Relaxed structures from a DFT study of these cases:
- an O vacancy with added H and F near the interface of amorphous HfO2 on amorphous InGaZnO4
- an O vacancy near the interface of amorphous HfO2 on amorphous InGaZnO4

They can include metastable forms and reference structures, such as a clean host or a free molecule. Learned potentials proposed many of the starting structures, and made any amorphous part.

A periodic cell (FGa20HHf40In20O159Zn20, charge +2), relaxed in r2SCAN:
261
Lattice="11 0 0 0 11 0 0 0 26.3517" pbc="T T T"
O 7.864 1.047 0.038
O 6.042 8.404 0.108
In 1.71 9.323 0.238
O 4.37 5.7 0.43
O 5.173 0.085 0.45
Ga 0.862 4.343 0.712
O 3.426 8.271 0.659
In 9.515 2.168 0.877
O 10.372 5.604 0.872
Zn 5.224 2.024 0.979
O 0.199 7.969 1.127
O 7.624 9.789 1.53
Zn 6.959 7.5 1.596
O 7.168 5.436 1.672
In 4.835 9.574 1.817
In 1.879 1.053 1.904
In 9.687 9.56 1.864
O 0.736 10.302 1.856
O 0.75 2.848 1.976
O 1.826 5.368 1.999
Zn 7.256 0.604 2.066
O 3.656 2.17 2.194
Ga 8.985 5.521 2.209
In 3.621 6.603 2.18
O 6.615 2.434 2.327
O 8.767 7.46 2.306
Ga 0.645 6.785 2.488
O 9.24 0.885 2.65
O 9.221 3.679 2.61
O 5.329 7.75 2.784
O 3.203 10.462 2.826
Zn 2.951 3.789 2.906
Zn 6.164 4.213 2.861
O 1.991 7.831 3.144
O 5.842 10.867 3.4
O 4.507 4.905 3.484
O 10.442 5.941 3.642
Ga 1.631 9.626 3.574
Zn 4.233 0.96 3.706
Zn 8.161 2.457 3.813
In 0.093 3.859 3.768
O 10.307 9.292 3.936
O 1.223 0.622 4.09
O 7.611 5.98 4.52
In 9.087 7.602 4.516
In 10.19 0.38 4.585
O 1.98 3.977 4.6
In 5.745 7.136 4.735
Ga 6.825 10.355 4.841
O 6.79 3.224 5.018
O 3.648 6.785 5.027
O 7.243 8.618 5.003
O 8.175 0.629 5.237
O 10.153 2.651 5.156
O 3.742 1.763 5.398
O 2.087 9.452 5.444
In 3.618 4.762 5.59
Ga 7.24 4.78 5.857
Zn 5.468 2.12 6.032
In 2.03 0.624 6.073
Ga 2.996 8.024 6.159
O 5.975 0.074 6.335
O 5.6 5.514 6.367
O 9.898 7.535 6.475
O 10.976 10.769 6.499
Zn 0.36 8.831 6.738
O 4.748 8.465 6.758
Ga 10.599 3.083 6.89
Ga 7.771 0.95 7.077
O 8.346 4.881 7.33
O 0.083 4.787 7.383
O 1.799 7.497 7.439
Ga 4.883 10.141 7.491
O 0.991 1.963 7.558
Ga 9.75 6.098 7.566
O 6.481 2.218 7.698
O 3.172 4.422 7.669
Zn 5.633 6.968 7.697
O 3.169 10.804 7.747
O 9.211 2.158 7.755
Zn 1.694 5.702 8.114
O 8.514 10.611 8.105
In 10.446 0.445 8.453
Zn 2.239 2.766 8.71
O 7.273 7.229 8.678
O 0.597 9.578 8.837
In 7.774 3.489 8.862
O 5.801 10.386 9.047
O 4.577 6.462 9.241
In 7.618 9.167 9.229
Ga 4.294 4.58 9.287
O 10.336 6.644 9.313
Ga 2.375 10.052 9.253
Zn 5.556 1.388 9.398
O 4.004 2.7 9.505
O 6.143 4.484 10.022
Ga 10.945 8.302 10.011
O 3.656 8.94 9.97
O 2.423 5.536 10.079
O 7.224 2.004 10.28
O 9.242 3.976 10.258
O 2.015 0.374 10.428
O 10.059 0.928 10.495
Ga 3.216 7.208 10.536
O 1.423 2.96 10.617
In 6.373 6.601 10.552
O 9.313 8.952 10.56
Ga 9.689 5.669 10.769
Ga 4.974 9.854 11.043
O 1.407 7.95 11.113
O 6.532 8.757 11.065
O 5.012 0.692 11.215
In 3.272 1.795 11.424
In 8.17 0.656 11.463
In 10.496 2.835 11.458
Ga 1.848 4.521 11.562
O 8.224 6.323 11.648
Zn 0.595 0.134 11.651
Zn 6.594 3.233 11.743
O 0.047 5.072 11.869
O 4.57 6.756 11.88
O 3.578 3.916 11.995
In 8.725 8.41 12.531
O 10.954 9.684 12.685
O 4.34 9.451 12.759
Ga 4.42 5.237 12.891
O 10.748 1.501 13.045
O 7.47 1.976 12.983
Ga 1.007 8.175 12.988
O 6.132 4.524 13.125
O 8.129 10.414 13.056
O 2.567 0.961 13.229
O 2.058 6.512 13.379
O 10.408 7.209 13.384
O 1.326 3.786 13.494
Zn 5.62 8.309 13.484
Zn 7.633 5.778 13.574
O 7.314 7.646 13.827
F 9.529 4.39 13.988
Zn 10.051 10.756 13.969
Hf 0.35 5.503 14.058
Zn 3.298 10.302 14.074
Hf 1.353 2.009 14.421
O 1.864 8.751 14.627
Hf 7.254 0.95 14.698
O 4.223 5.43 14.738
O 5.514 2.235 15.164
Hf 2.995 7.092 15.247
O 4.726 8.13 15.294
O 0.531 0.243 15.445
Hf 5.694 4.201 15.398
O 7.458 5.082 15.443
O 8.809 10.854 15.473
H 9.506 6.8 15.622
O 5.902 10.768 15.713
O 8.291 2.332 15.775
O 2.751 2.508 15.847
O 1.554 5.645 15.812
O 10.975 2.759 15.859
O 10.076 6.052 15.855
O 3.186 10.68 15.973
Hf 9.123 4.132 16.239
Hf 9.916 1.108 16.574
Hf 4.401 1.188 16.56
Hf 1.304 9.739 16.668
Hf 5.828 8.98 16.773
O 7.532 8.024 16.91
O 2.391 7.842 17.087
O 10.766 8.241 17.095
O 5.474 4.359 17.338
Hf 1.711 3.345 17.452
Hf 0.647 6.454 17.531
O 10.857 4.391 17.562
O 10.451 10.607 17.838
O 8.268 4.647 17.925
O 5.072 7.399 17.926
O 5.786 1.469 18.015
Hf 6.701 6.112 18.248
Hf 9.021 8.776 18.159
O 9.316 2.051 18.268
O 3.423 2.304 18.251
O 2.212 10.296 18.306
O 2.095 5.145 18.54
O 5.051 9.931 18.466
O 7.931 10.426 18.55
O 0.969 2.013 18.653
Hf 3.515 8.506 19.017
Hf 5.175 3.212 19.142
O 8.095 7.206 19.22
Hf 9.853 3.842 19.312
O 10.569 6.08 19.313
Hf 9.631 0.486 19.637
O 1.607 7.741 19.595
Hf 6.274 0.261 19.741
Hf 2.506 0.849 19.691
O 5.804 5.29 19.759
O 9.963 8.875 19.975
O 6.794 2.486 20.138
O 4.506 1.263 20.347
Hf 1.398 5.762 20.409
O 8.598 4.793 20.509
O 0.461 0.173 20.593
O 4.213 7.59 20.643
O 2.943 9.918 20.581
O 9.656 2.255 20.748
O 0.426 4.042 20.722
O 4.123 3.819 20.782
O 8.089 0.185 20.915
Hf 9.25 6.705 20.929
Hf 0.749 9.124 21.04
O 2.228 1.991 21.384
O 5.957 9.922 21.409
Hf 4.661 5.707 21.627
Hf 7.521 3.521 21.716
O 0.173 7.015 21.732
Hf 0.345 2.241 21.893
O 7.883 7.832 21.853
O 2.543 5.934 22.011
Hf 4.153 9.218 22.249
Hf 4.101 2.326 22.317
O 6.513 5.182 22.297
Hf 7.87 9.782 22.387
O 10.07 9.543 22.546
O 2.059 8.691 22.579
O 4.004 0.213 22.82
O 6.141 2.404 22.843
O 8.967 5.66 22.842
O 5.074 7.38 23.069
O 8.693 2.905 23.246
O 4.142 4.28 23.208
O 0.584 0.816 23.441
O 0.394 3.405 23.516
Hf 1.518 6.976 23.477
Hf 7.245 6.72 23.557
O 8.502 0.111 23.989
O 7.233 8.761 24.106
O 3.241 2.108 24.281
Hf 9.674 4.427 24.347
Hf 10.377 10.413 24.368
O 6.103 0.3 24.546
O 3.947 9.257 24.486
Hf 7.285 1.994 24.569
O 0.083 6.021 24.597
O 2.943 6.34 24.704
Hf 4.106 0.233 24.857
O 5.881 5.845 24.878
O 0.605 8.621 24.879
Hf 1.186 2.057 25.002
Hf 3.987 4.346 25.18
O 8.482 6.333 25.248
Hf 4.575 7.421 25.312
O 8.225 3.598 25.607
O 5.556 3.056 25.704
Hf 7.254 10.024 25.785
O 10.776 0.797 25.909
O 10.731 3.342 25.915
Hf 10.142 7.273 25.869
O 9.285 9.245 25.893
O 2.248 3.685 26.004
O 2.366 0.385 26.106
Zn 6.844 4.83 26.229

A periodic cell (FGa20HHf40In20O159Zn20, charge +2), relaxed in r2SCAN:
261
Lattice="11 0 0 0 11 0 0 0 26.3517" pbc="T T T"
O 7.834 1.057 0.049
O 6.026 8.413 0.118
In 1.699 9.333 0.229
O 4.352 5.714 0.433
O 5.16 0.093 0.455
Ga 0.858 4.343 0.721
O 3.413 8.282 0.669
In 9.497 2.18 0.871
O 10.377 5.619 0.899
Zn 5.223 2.029 0.984
O 0.197 7.981 1.125
O 7.626 9.79 1.536
Zn 6.968 7.535 1.615
O 7.172 5.459 1.684
In 4.831 9.578 1.82
In 1.886 1.06 1.91
In 9.693 9.568 1.879
O 0.742 10.309 1.865
O 0.748 2.851 1.986
O 1.828 5.363 2.016
Zn 7.255 0.607 2.076
O 3.659 2.181 2.21
Ga 8.986 5.534 2.24
In 3.621 6.612 2.193
O 6.608 2.44 2.341
O 8.775 7.474 2.331
Ga 0.644 6.788 2.482
O 9.225 3.69 2.627
O 9.239 0.897 2.657
Zn 6.161 4.226 2.843
O 5.331 7.758 2.799
O 3.214 10.471 2.839
Zn 2.964 3.799 2.935
O 1.99 7.83 3.155
O 5.857 10.87 3.419
O 4.521 4.915 3.502
Ga 1.647 9.627 3.585
Zn 4.251 0.971 3.714
O 10.454 5.95 3.66
Zn 8.161 2.463 3.811
In 0.111 3.87 3.776
O 10.322 9.302 3.952
O 1.248 0.618 4.105
O 7.639 5.981 4.535
In 9.113 7.607 4.545
In 10.215 0.394 4.594
O 1.998 3.987 4.633
In 5.768 7.129 4.746
Ga 6.847 10.356 4.854
O 6.822 3.218 5.049
O 3.672 6.785 5.049
O 7.262 8.617 5.017
O 10.2 2.656 5.177
O 8.205 0.626 5.252
O 3.776 1.768 5.418
O 2.123 9.445 5.46
In 3.64 4.767 5.627
Ga 7.273 4.78 5.874
In 2.072 0.611 6.085
Zn 5.505 2.109 6.057
Ga 3.031 8.022 6.189
O 6.011 0.064 6.362
O 5.635 5.52 6.391
O 9.934 7.525 6.507
O 0.015 10.765 6.508
Zn 0.398 8.824 6.749
O 4.784 8.443 6.803
Ga 10.667 3.078 6.905
Ga 7.823 0.941 7.093
O 8.386 4.888 7.348
O 0.129 4.775 7.454
O 1.831 7.484 7.459
Ga 4.934 10.124 7.522
O 1.055 1.956 7.572
Ga 9.799 6.093 7.608
O 6.539 2.209 7.715
O 3.226 4.444 7.73
Zn 5.671 6.95 7.744
O 9.275 2.154 7.773
O 3.224 10.8 7.767
O 8.565 10.594 8.109
Zn 1.744 5.707 8.182
In 10.498 0.425 8.46
Zn 2.324 2.776 8.693
O 7.326 7.232 8.72
O 0.667 9.567 8.842
In 7.844 3.476 8.868
O 5.864 10.363 9.077
O 4.664 6.438 9.332
In 7.688 9.166 9.274
Ga 2.436 10.048 9.274
Zn 5.652 1.385 9.421
Ga 4.357 4.561 9.385
O 10.384 6.644 9.369
O 4.087 2.682 9.503
Ga 0.038 8.295 10.027
O 3.731 8.921 9.954
O 6.238 4.467 10.081
O 2.475 5.581 10.155
O 7.347 1.955 10.275
O 9.221 4.03 10.332
O 2.078 0.351 10.469
O 10.134 0.91 10.494
O 1.532 2.983 10.61
In 6.466 6.596 10.592
Ga 3.302 7.224 10.613
O 9.414 8.992 10.571
Ga 9.744 5.702 10.858
Ga 5.035 9.871 11.025
O 6.595 8.765 11.139
O 5.09 0.701 11.223
O 1.488 7.999 11.172
In 3.347 1.79 11.431
In 10.577 2.837 11.362
In 8.255 0.613 11.511
Ga 1.942 4.52 11.625
Zn 0.655 0.104 11.692
Zn 6.738 3.248 11.732
O 8.299 6.44 11.74
O 3.74 3.944 11.93
O 0.104 5.029 11.897
O 4.699 6.757 11.99
In 8.956 8.474 12.577
O 4.314 9.452 12.699
O 0.017 9.717 12.826
O 10.829 1.544 12.987
O 7.505 1.936 12.96
Ga 4.585 5.169 12.956
Ga 1.101 8.19 13.054
O 8.296 10.389 13.136
O 2.629 0.974 13.237
O 6.337 4.542 13.17
O 10.512 7.191 13.336
Zn 5.558 8.233 13.391
O 1.49 3.82 13.461
O 2.12 6.506 13.468
Zn 7.805 5.798 13.65
F 9.439 4.523 13.901
O 7.398 7.749 13.919
Hf 0.399 5.472 14.111
Zn 3.368 10.312 14.076
Zn 10.08 10.934 14.052
Hf 1.381 2.046 14.372
O 1.967 8.717 14.682
Hf 7.231 1.19 14.783
O 4.401 5.392 14.776
H 7.546 7.921 14.887
O 5.354 2.257 15.073
O 4.795 8.133 15.232
Hf 3.114 6.979 15.29
O 0.684 0.252 15.477
O 8.951 0.501 15.546
Hf 5.979 4.158 15.452
O 7.752 2.949 15.616
O 10.882 2.884 15.644
O 7.473 5.517 15.639
O 5.965 10.863 15.722
O 2.729 2.498 15.841
O 10.309 5.956 15.811
O 1.749 5.456 15.892
O 3.326 10.611 15.991
Hf 9.154 4.338 16.219
Hf 4.378 1.242 16.53
O 7.601 8.409 16.623
Hf 1.392 9.648 16.61
Hf 5.781 9.097 16.742
Hf 10.337 1.241 16.82
O 2.439 7.774 17.096
O 10.821 8.248 17.065
Hf 1.808 3.457 17.396
O 5.49 4.323 17.353
Hf 0.602 6.399 17.431
O 10.877 4.279 17.627
O 5.133 7.41 17.863
O 10.4 10.554 17.896
O 5.73 1.475 18.013
O 8.303 4.665 17.963
Hf 9.028 8.822 18.064
O 0.957 1.829 18.222
Hf 6.645 6.051 18.21
O 9.235 2.034 18.288
O 3.376 2.38 18.294
O 2.24 10.238 18.274
O 5.043 9.914 18.521
O 2.108 5.198 18.562
O 7.893 10.418 18.64
O 8.065 7.246 19.043
Hf 3.508 8.486 19.016
Hf 5.154 3.211 19.16
Hf 9.769 3.85 19.315
O 10.549 6.102 19.26
Hf 2.472 0.811 19.643
O 1.604 7.783 19.646
Hf 9.512 0.452 19.683
Hf 6.219 0.24 19.765
O 5.782 5.277 19.751
O 9.909 8.846 19.977
O 6.775 2.495 20.144
O 4.463 1.26 20.338
Hf 1.339 5.783 20.379
O 0.425 0.195 20.528
O 8.561 4.849 20.528
O 0.42 4.003 20.643
O 4.2 7.581 20.643
O 2.922 9.938 20.573
O 9.613 2.257 20.753
O 4.105 3.823 20.8
Hf 9.206 6.789 20.841
O 8.01 0.223 20.993
Hf 0.72 9.127 21.015
O 2.186 1.985 21.315
O 5.908 9.915 21.426
Hf 4.609 5.71 21.637
Hf 7.48 3.543 21.723
O 0.108 7.025 21.714
O 7.818 7.837 21.82
Hf 0.315 2.244 21.873
O 2.488 5.933 21.995
Hf 4.056 2.326 22.308
O 6.462 5.192 22.3
Hf 4.111 9.223 22.257
Hf 7.823 9.78 22.414
O 10.014 9.563 22.537
O 2.016 8.696 22.567
O 3.969 0.218 22.82
O 6.093 2.418 22.843
O 8.926 5.677 22.857
O 5.028 7.39 23.08
O 4.093 4.29 23.217
O 8.641 2.914 23.252
O 0.555 0.822 23.425
O 0.356 3.413 23.496
Hf 7.223 6.716 23.545
Hf 1.482 6.976 23.465
O 8.471 0.103 24.019
O 7.213 8.746 24.119
O 3.193 2.105 24.26
Hf 9.643 4.436 24.335
Hf 10.354 10.416 24.363
O 6.08 0.293 24.54
O 3.909 9.271 24.497
Hf 7.237 2.007 24.577
O 0.053 6.029 24.596
O 2.911 6.365 24.704
Hf 4.083 0.248 24.858
O 5.857 5.848 24.876
O 0.579 8.629 24.875
Hf 1.158 2.068 24.991
Hf 3.979 4.355 25.189
O 8.454 6.331 25.276
Hf 4.55 7.433 25.315
O 8.204 3.601 25.618
O 5.522 3.032 25.686
Hf 7.244 10.032 25.791
O 10.751 0.807 25.898
O 10.717 3.36 25.916
Hf 10.125 7.277 25.878
O 9.269 9.245 25.898
O 2.236 3.687 26.002
O 2.347 0.402 26.111
Zn 6.892 4.908 26.219

A periodic cell (FGa20HHf40In20O159Zn20, charge +2), relaxed in r2SCAN:
261
Lattice="11 0 0 0 11 0 0 0 26.3517" pbc="T T T"
O 7.869 1.036 0.021
O 6.056 8.408 0.082
In 1.705 9.345 0.227
O 4.366 5.718 0.43
O 5.168 0.091 0.456
Ga 0.863 4.356 0.723
O 3.423 8.288 0.662
In 9.488 2.195 0.879
O 10.377 5.628 0.879
Zn 5.224 2.031 0.989
O 0.196 7.997 1.12
O 7.627 9.791 1.519
Zn 6.974 7.534 1.599
O 7.171 5.459 1.689
In 4.827 9.586 1.825
In 1.883 1.065 1.933
In 9.692 9.591 1.874
O 0.743 10.319 1.858
O 0.771 2.87 1.996
O 1.832 5.387 1.998
Zn 7.257 0.604 2.066
O 3.668 2.175 2.211
Ga 8.989 5.538 2.221
In 3.626 6.614 2.195
O 6.644 2.445 2.306
O 8.78 7.482 2.313
Ga 0.643 6.8 2.475
O 9.244 0.89 2.65
O 9.231 3.693 2.622
O 5.339 7.765 2.78
O 3.206 10.469 2.846
Zn 2.952 3.799 2.908
Zn 6.177 4.214 2.873
O 1.987 7.841 3.143
O 5.853 10.88 3.407
O 4.515 4.911 3.479
O 10.451 5.957 3.644
Ga 1.627 9.631 3.588
Zn 4.239 0.963 3.725
Zn 8.171 2.46 3.82
In 0.102 3.877 3.783
O 10.329 9.309 3.942
O 1.236 0.628 4.107
O 7.636 5.991 4.529
In 9.112 7.614 4.529
In 10.204 0.395 4.604
O 1.993 3.995 4.606
In 5.768 7.147 4.733
Ga 6.839 10.368 4.848
O 6.791 3.236 5.01
O 3.668 6.799 5.017
O 7.264 8.631 4.996
O 8.19 0.643 5.247
O 10.171 2.66 5.17
O 3.756 1.763 5.417
O 2.098 9.451 5.458
In 3.636 4.776 5.592
Ga 7.259 4.784 5.861
In 2.049 0.62 6.096
Zn 5.482 2.124 6.051
Ga 3.019 8.027 6.168
O 5.995 0.078 6.346
O 5.62 5.527 6.36
O 9.921 7.539 6.49
O 10.996 10.778 6.514
O 4.774 8.47 6.758
Zn 0.386 8.835 6.759
Ga 10.622 3.084 6.907
Ga 7.793 0.95 7.095
O 8.362 4.878 7.338
O 0.098 4.789 7.4
O 1.829 7.486 7.448
Ga 4.913 10.139 7.509
O 1.014 1.967 7.579
Ga 9.762 6.101 7.582
O 6.503 2.22 7.707
O 3.197 4.412 7.666
Zn 5.67 6.976 7.694
O 9.235 2.16 7.773
O 3.196 10.794 7.768
Zn 1.72 5.688 8.119
O 8.549 10.612 8.113
In 10.478 0.449 8.478
O 7.306 7.231 8.683
Zn 2.252 2.754 8.754
O 0.635 9.574 8.839
In 7.798 3.484 8.879
O 5.843 10.381 9.056
O 4.598 6.468 9.22
In 7.656 9.168 9.245
Ga 4.312 4.581 9.28
O 10.346 6.637 9.332
Ga 2.413 10.049 9.286
Zn 5.567 1.375 9.422
O 4.025 2.702 9.529
O 6.16 4.487 10.02
Ga 10.976 8.295 10.007
O 3.697 8.947 10.021
O 2.47 5.506 10.088
O 7.239 1.988 10.289
O 9.223 3.975 10.321
O 2.021 0.377 10.441
O 10.091 0.947 10.516
Ga 3.252 7.194 10.527
In 6.392 6.604 10.554
O 9.358 8.968 10.568
O 1.447 2.956 10.657
Ga 9.707 5.67 10.8
O 1.448 7.945 11.093
O 6.589 8.746 11.085
Ga 5.027 9.826 11.101
O 5.008 0.668 11.23
In 8.21 0.65 11.475
In 3.282 1.79 11.453
In 10.521 2.851 11.515
Ga 1.88 4.528 11.599
Zn 0.61 0.131 11.681
Zn 6.632 3.236 11.738
O 8.238 6.35 11.668
O 0.075 5.054 11.873
O 4.599 6.738 11.854
O 3.586 3.892 12.063
In 8.779 8.397 12.543
O 0.005 9.679 12.727
O 4.473 9.439 12.843
Ga 4.473 5.235 12.879
O 7.468 1.957 12.985
Ga 1.055 8.145 12.969
O 10.725 1.474 13.084
O 6.185 4.524 13.121
O 8.15 10.389 13.056
O 2.549 0.933 13.247
O 10.455 7.195 13.312
O 2.099 6.492 13.373
O 1.294 3.746 13.531
Zn 7.717 5.751 13.588
Zn 5.743 8.374 13.688
F 9.485 4.39 13.91
O 7.438 7.641 13.96
Zn 10.039 10.72 14.005
Hf 0.352 5.507 14.093
Zn 3.337 10.302 14.063
Hf 1.326 1.983 14.447
O 1.938 8.732 14.605
Hf 7.232 0.971 14.704
O 4.295 5.44 14.724
O 5.495 2.224 15.183
Hf 3.081 7.082 15.245
Hf 5.716 4.188 15.406
O 4.81 8.127 15.423
O 0.46 0.2 15.528
O 7.452 5.09 15.467
O 8.751 10.848 15.492
H 7.73 7.661 15.695
O 5.858 10.77 15.702
O 8.296 2.345 15.764
O 1.69 5.612 15.803
O 10.229 5.895 15.808
O 2.731 2.464 15.882
O 10.97 2.735 15.891
O 3.154 10.678 15.967
Hf 9.179 4.203 16.212
Hf 9.838 1.126 16.595
Hf 4.378 1.164 16.585
Hf 1.38 9.664 16.591
O 7.608 7.853 16.664
Hf 5.901 9.127 16.957
O 2.433 7.812 17.092
O 10.784 8.246 17.076
O 5.459 4.356 17.352
Hf 0.583 6.371 17.385
Hf 1.688 3.277 17.491
O 10.866 4.314 17.632
O 8.291 4.656 17.922
O 10.078 10.601 17.938
O 5.821 1.492 18.006
O 5.193 7.505 18.049
Hf 9.038 8.732 18.15
O 9.276 2.068 18.32
O 3.405 2.256 18.284
Hf 6.678 6.043 18.257
O 7.355 9.931 18.269
O 2.023 10.259 18.325
O 4.748 10.101 18.387
O 2.084 5.11 18.519
O 0.916 1.902 18.674
Hf 3.475 8.496 19.029
O 8.072 7.192 19.148
Hf 5.172 3.192 19.171
Hf 9.8 3.868 19.324
O 10.563 6.092 19.283
O 1.627 7.755 19.649
Hf 6.235 0.236 19.667
Hf 9.803 0.593 19.7
Hf 2.513 0.796 19.704
O 5.794 5.251 19.776
O 9.964 8.791 19.954
O 6.799 2.485 20.167
Hf 1.388 5.773 20.347
O 4.523 1.257 20.353
O 8.558 4.837 20.513
O 8.133 0.026 20.612
O 2.958 9.905 20.58
O 0.528 0.158 20.655
O 0.416 4.059 20.707
O 4.215 7.588 20.661
O 9.652 2.298 20.84
O 4.117 3.811 20.797
Hf 9.249 6.741 20.896
Hf 0.757 9.088 21.048
O 2.243 1.998 21.37
O 5.961 9.959 21.393
Hf 4.636 5.706 21.638
Hf 7.508 3.556 21.738
O 0.159 7.025 21.733
O 7.857 7.844 21.813
Hf 0.387 2.33 21.931
O 2.519 5.915 21.984
Hf 4.104 2.323 22.324
O 6.494 5.205 22.311
Hf 4.159 9.215 22.259
Hf 7.874 9.791 22.324
O 10.057 9.568 22.507
O 2.071 8.678 22.582
O 4 0.212 22.823
O 8.96 5.691 22.846
O 6.14 2.415 22.851
O 5.071 7.397 23.083
O 4.134 4.285 23.216
O 8.667 2.964 23.287
O 0.578 0.859 23.449
O 0.408 3.464 23.546
Hf 1.514 6.955 23.458
Hf 7.243 6.741 23.551
O 8.493 0.156 23.909
O 7.26 8.795 24.057
O 3.236 2.113 24.281
Hf 10.355 10.447 24.344
Hf 9.654 4.469 24.382
O 3.94 9.266 24.497
O 6.096 0.317 24.552
Hf 7.27 2.018 24.587
O 0.08 6.046 24.61
O 2.943 6.335 24.692
Hf 4.101 0.242 24.863
O 5.888 5.86 24.882
O 0.591 8.652 24.865
Hf 1.183 2.061 25.031
Hf 3.983 4.353 25.187
O 8.483 6.341 25.252
Hf 4.564 7.424 25.322
O 5.552 3.062 25.707
O 8.226 3.607 25.663
Hf 7.246 10.03 25.768
O 10.758 0.802 25.904
O 10.729 3.353 25.931
Hf 10.14 7.311 25.865
O 9.271 9.272 25.861
O 2.25 3.691 26.018
O 2.361 0.411 26.115
Zn 6.843 4.859 26.245
